Calculated properties

Ge0.375Si0.625–Ge0.0625Si0.9375 heterointerface on Si(110) | HSE06 + SOC | conduction-band offset (Ge0.0625Si0.9375 minus Ge0.375Si0.625): -0.067 eV | valence-band offset (Ge0.375Si0.625 minus Ge0.0625Si0.9375): 0.340 eV | calculated energy gap of Ge0.375Si0.625: 0.795 eV | calculated energy gap of Ge0.0625Si0.9375: 1.068 eV
WGe2/6H-SiC (0001) contact | r²SCAN with HSE06 band edges (remark: this method failed its lab check) | n-SBH: 1.29 eV | p-SBH: 1.62 eV
a-HfSiO4 covered by crystalline TaC, with 4.5 O/nm² at the interface | r²SCAN (remark: a learned potential made the glass) | electrode work function (WF) after interface cleavage: 6.776 eV
I-42d ZnSnP2(101) on I-42d MgSiAs2(101), fit 2 | r²SCAN+rVV10 | interfacial separation energy per unit area: 1.86 J m-2 | minimum film–substrate interatomic distance: 2.27 Å | interface dipole Δ: 0.45 eV
Cmcm ZrSi2 (021)/R3m NiS (11-20) junction | r²SCAN+rVV10 | work of separation (WoS): 2.19 J m-2 | shortest distance across the interface: 2.12 Å | contact potential difference: -0.80 eV
ErGa2/Cd2SeTe (001) contact | r²SCAN with HSE06 band edges (remark: this method failed its lab check; 4f levels left out) | n-SBH: -0.09 eV | p-SBH: 1.18 eV
P4/nmm PrOBr (001)/F-43m AlAs (100) junction | r²SCAN+rVV10 | work of separation (WoS): 0.43 J m-2 | shortest distance across the interface: 2.84 Å | interface dipole Δ: -0.89 eV
Fm-3m PbSe (111)/Cmc21 Rb2Se3 (110) heterostructure | r²SCAN+rVV10 with HSE06 band edges | valence-band offset (PbSe minus Rb2Se3): 0.76 eV
Au (111) on MgTiO3 (0001) (ilmenite structure) | r²SCAN+rVV10 with HSE06 band edges | n-SBH: 3.27 eV
HfS2/In2Se3-up vdW heterojunction | r²SCAN+rVV10 with HSE06 band edges (remark: this method failed a lab check: barrier for holes) | valence-band offset (In2Se3-up minus HfS2): -0.037 eV
ScPd3/AlN (000-1) contact | r²SCAN | specific interfacial energy: 1.71 J m-2
a-Tm0.9Nb0.1O1.6/Ge gate stack | dielectric-dependent PBE0 (remark: a learned potential made the glass; this method failed its lab check; 4f levels left out) | calculated Eg of the dielectric: 5.630 eV